Calculations on monoclinic Rb2SrPb2Se4 [C2/m] with DFT-r2SCAN yield an average distance between Pb and its 3 nearest neighbours of 2.807 Å.